Within evGW0@r2SCAN, Pb3STe2 in C2/m, No. 12 is found to have a computed electronic band gap of 0.8 eV. Within hybrid DFT (HSE06), a Ti2V2W3(10-11) slab in R-3m, No. 166 (film 7.5 angstroms in thickness) is found to have a computed electronic band gap of 0.0 eV. a MgAu3Zn4(0 1 0) slab in C2/m, No. 12 (film 3.6 angstroms in thickness) was studied in hybrid DFT (HSE06), where its computed electronic band gap equals 0.0 eV. Within HSEsol, an Y2RuNi(1 1 0) slab in Fm-3m, No. 225 (film 9.5 angstroms in thickness) is found to have a computed electronic band gap of 0.0 eV.